Calculated properties

r2SCAN run on Au2Sr2Sb in No. 12 finished: a = 9.969 Å, unit-cell parameter b = 6.728 Å, unit cell dimension c = 4.650 Å
r2SCAN run on In2ZnMg5 in No. 12 finished: a = 6.259 Å, unit-cell parameter b = 6.261 Å, unit cell dimension c = 9.266 Å
r²SCAN+D3(BJ) run on 6R-TaSe2, Ru-for-Ta substitution (RuTa) (site 1 of 2), 1/8 substitution finished: a = 3.457 Å, unit cell dimension c = 38.01 Å, ⟨d_NN⟩ (dopant site, 6-fold coordination) = 2.543 Å, atomic volume change ΔΩ/Ω_0 = 0.025 %
r2SCAN run on CdZn3Si2O8 in Imm2, Sn substituting for Si, 1 in 4 finished: a = 5.863 Å, unit-cell parameter b = 5.973 Å, unit cell dimension c = 8.672 Å, ⟨d_NN⟩ (dopant site, 6-fold coordination) = 2.062 Å, atomic volume change ΔΩ/Ω_0 = 4.738 %
r²SCAN+D3(BJ) run on AgS2 in No. 69 finished: a = 3.706 Å, unit-cell parameter b = 10.52 Å, unit cell dimension c = 12.70 Å
r2SCAN run on L21 AlFeCo2, Ag-for-Co substitution (AgCo), 12.5% Ag-doped finished: a = 5.769 Å, ⟨d_NN⟩ (dopant site, 8-fold coordination) = 2.581 Å, atomic volume change ΔΩ/Ω_0 = 5.960 %
r2SCAN run on AlIn2N3 in No. 146, C-for-N substitution (CN) (site 2 of 4), 1/24 substitution finished: a = 5.864 Å, unit cell dimension c = 16.64 Å, ⟨d_NN⟩ (dopant site, 4-fold coordination) = 2.094 Å, atomic volume change ΔΩ/Ω_0 = 0.483 %
HSE06 run on MoLi2NaF6 in No. 148, O-for-F substitution (OF), 1/24 substitution finished: a = 5.331 Å, unit cell dimension c = 14.82 Å, ⟨d_NN⟩ (dopant site, 4-fold coordination) = 2.075 Å, atomic volume change ΔΩ/Ω_0 = -0.392 %
HSE06 run on MnNaO4 in No. 14, Cr-for-Mn substitution (CrMn), 1/4 substitution finished: a = 6.021 Å, unit-cell parameter b = 8.614 Å, unit cell dimension c = 8.914 Å, ⟨d_NN⟩ (dopant site, 4-fold coordination) = 1.631 Å, atomic volume change ΔΩ/Ω_0 = 0.442 %
r2SCAN run on Bi2Ba5O2 in No. 123, Se-for-Bi substitution (SeBi) (12-fold site), 1/8 substitution finished: a = 5.351 Å, unit cell dimension c = 10.88 Å, ⟨d_NN⟩ (dopant site, 12-fold coordination) = 3.703 Å, atomic volume change ΔΩ/Ω_0 = 0.327 %
r2SCAN run on RuLu6O12 in No. 148 finished: a = 9.556 Å, unit cell dimension c = 9.090 Å
r2SCAN run on Al2CoS4 in No. 141, Hg-for-Al substitution (HgAl), 1/8 substitution (remark: not the ground state) finished: a = 7.103 Å, unit cell dimension c = 10.03 Å, ⟨d_NN⟩ (dopant site, 6-fold coordination) = 2.611 Å, atomic volume change ΔΩ/Ω_0 = 2.113 %
r2SCAN run on ZnTe in P6422, Ti substituting for Zn, 1 in 12 finished: a = 4.301 Å, unit cell dimension c = 9.797 Å, ⟨d_NN⟩ (dopant site, 4-fold coordination) = 2.794 Å, atomic volume change ΔΩ/Ω_0 = 1.250 %
r²SCAN+D3(BJ) run on Hf4S5Se3 in No. 156 finished: a = 3.674 Å, unit cell dimension c = 24.03 Å
r2SCAN run on MnCs2Se2 in No. 72, P-for-Se substitution (PSe), 1/12 substitution (remark: not the ground state) finished: a = 7.578 Å, unit-cell parameter b = 14.48 Å, unit cell dimension c = 6.759 Å, ⟨d_NN⟩ (dopant site, 2-fold coordination) = 2.397 Å, atomic volume change ΔΩ/Ω_0 = -0.452 %
r2SCAN run on Bi2Al4O9 in Pbam, Zn substituting for Bi, 1 in 4 finished: a = 7.703 Å, unit-cell parameter b = 8.012 Å, unit cell dimension c = 5.757 Å, ⟨d_NN⟩ (dopant site, 4-fold coordination) = 1.985 Å, atomic volume change ΔΩ/Ω_0 = -0.809 %
r2SCAN run on Co9B2Si4 in No. 121 finished: a = 8.479 Å, unit cell dimension c = 4.150 Å
r2SCAN run on Sr4YSe5 in I4/m, S substituting for Se (next to 4 Sr and 2 Y), 1 in 15 finished: a = 9.690 Å, unit cell dimension c = 6.135 Å, ⟨d_NN⟩ (dopant site, 6-fold coordination) = 2.996 Å, atomic volume change ΔΩ/Ω_0 = -0.672 %
HSE06+D3 run on ZnBeI4 in No. 5, S-for-I substitution (SI), 1/24 substitution finished: a = 6.047 Å, unit-cell parameter b = 6.374 Å, unit cell dimension c = 11.89 Å, ⟨d_NN⟩ (dopant site, 2-fold coordination) = 2.182 Å, atomic volume change ΔΩ/Ω_0 = -1.812 %
r2SCAN run on zinc blende HgTe, Bi-for-Te substitution (BiTe), 1/16 substitution finished: a = 6.579 Å, ⟨d_NN⟩ (dopant site, 4-fold coordination) = 2.813 Å, atomic volume change ΔΩ/Ω_0 = 0.287 %
r2SCAN run on Ba2IrAgN in P4/mmm, B substituting for N, 1 in 6 finished: a = 5.812 Å, unit cell dimension c = 3.828 Å, ⟨d_NN⟩ (dopant site, 2-fold coordination) = 1.975 Å, atomic volume change ΔΩ/Ω_0 = 1.698 %
r²SCAN+D3(BJ) run on O1-NiO2, Br-for-O substitution (BrO), 16.7% Br-doped finished: a = 2.854 Å, unit cell dimension c = 5.168 Å, ⟨d_NN⟩ (dopant site, 3-fold coordination) = 2.430 Å, atomic volume change ΔΩ/Ω_0 = 25.17 %
PBEsol run on PdSe2 in No. 61, Ag-for-Pd substitution (AgPd), 1/8 substitution finished: a = 6.183 Å, unit-cell parameter b = 6.185 Å, unit cell dimension c = 6.184 Å, ⟨d_NN⟩ (dopant site, 6-fold coordination) = 2.702 Å, atomic volume change ΔΩ/Ω_0 = 2.180 %
r2SCAN run on SnScO2 in No. 166 finished: a = 3.203 Å, unit cell dimension c = 20.08 Å, ρ = 5.463 g/cm3, nearest-neighbor distance averaged over all atoms = 2.169 Å, minimum distance between any two atoms = 2.126 Å